DFT results

Formula  Symmetry  System  Method  Remark  Result
ScGaAlN3  I4mm  at 5 GPa  DD-PBE0  -  calculated smallest direct gap 1.502 eV
HgAg2SiS2Se2  C2, no. 5  -  PBEsol  doubtful: the gap is so narrow that the bands may be inverted  hole effective mass mh* harmonically averaged over directions 0.917 m0